First-principles data

r2SCAN+rVV10 predicts that Er4GeTe3 in Pm-3m has a formation energy of -1.41 eV/atom.
r2SCAN+rVV10 gives Li2Ac2Sn3 in Cmcm a formation energy of -0.77 eV/atom.
r²SCAN gives ZrNbSb in I4/mmm a formation energy of -0.63 eV/atom.
r²SCAN predicts that Ti5Si3B in P6_3/mcm has a formation energy of -0.83 eV/atom.